Computed values

| formula | space group | case | theory | result |
|---|---|---|---|---|
| Hf2Nb2TaC5 | R3m | - | DFT (PBE) | DOS within ~0.2 eV of E_F 0.292 states/eV per atom |
| Co1 Mo2 S4 | C2/m | biaxial ε_∥ = +1%, (001) plane | GFN1-xTB (tight binding) | DOS within ~0.2 eV of E_F 0.806 states/eV per atom; elastic strain energy 1.886 meV per atom; direction-averaged in-plane stress σ_ip (positive for tension) 1.289 GPa |